Simulation summary

- titanium(10-11) on TiIr<sub>3</sub>(111): r2SCAN+rVV10 work of separation W<sub>sep</sub> 5.64 J m-2, shortest distance across the interface 2.41 Å, Φ(film) − Φ(substrate) -0.916 eV
- Fm-3m SrS(100) on Pbam PbZrO3(001): r2SCAN+rVV10 work of separation W<sub>sep</sub> 1.74 J m-2, shortest distance across the interface 2.61 Å, interface dipole potential 0.269 eV
- Cu<sub>2</sub>MgSiSe<sub>4</sub>(010) on lead selenide (111): r2SCAN+rVV10 work of separation W<sub>sep</sub> 0.235 J m-2, shortest distance across the interface 3.18 Å, interface dipole potential 0.140 eV
- CoGa<sub>3</sub>(001) on Cu<sub>2</sub>CdGeTe<sub>4</sub>(001): r2SCAN+rVV10 (remark: this method failed a lab check: work of separation) work of separation W<sub>sep</sub> 1.62 J m-2
- lithium(110) on Sr<sub>3</sub>SnO(110): r2SCAN+rVV10 work of separation W<sub>sep</sub> 0.949 J m-2, shortest distance across the interface 1.95 Å, Φ(film) − Φ(substrate) 1.47 eV
- potassium selenide (110) on RbLaSe<sub>2</sub>(10-14): r2SCAN+rVV10 work of separation W<sub>sep</sub> 0.403 J m-2, shortest distance across the interface 3.06 Å, interface dipole potential -0.627 eV
- zirconium(10-10) on RbLuS<sub>2</sub>(0001): r2SCAN+rVV10 (remark: this method failed a lab check: work of separation) work of separation W<sub>sep</sub> 0.271 J m-2
- Sr<sub>2</sub>GeSe<sub>4</sub>(010) on AlInAs<sub>2</sub>(100) [zincblende (110)]: r2SCAN+rVV10 work of separation W<sub>sep</sub> 0.608 J m-2, shortest distance across the interface 2.52 Å, interface dipole potential -1.68 eV